Formula & System & Theory & Remark & Binding energy (positive if bound) relative to interstitial H 3.5 Å into the amorphous SiO2 (Fermi level at the CBM of amorphous La2O3) [eV] \\
\hline
an O vacancy with added H near the interface of amorphous La2O3 on amorphous SiO2 & 6.0 Å into the amorphous SiO2 from interface 1 & DFT (r2SCAN) & one site in one model; includes a wider rearrangement of the stack; not checked against measurements & 0.16 \\